r2SCAN predicts that substitutional Ta on Si sites at the MoSi2(110)/TiN(111) interface (tetragonal MoSi2, Ti-terminated TiN) (on the highest-compression Si site, 1 solute per 0.71 nm², 4:9 surface-cell ratio, 0.1° in-plane rotation, TiN under 0.9% and 0.6% strain) (remark: not checked against measurements; an idealized interface, with no sites tried inside the TiN) has an energy of the segregated solute minus that of the solute on a substitutional site in bulk MoSi2 of -0.03 eV.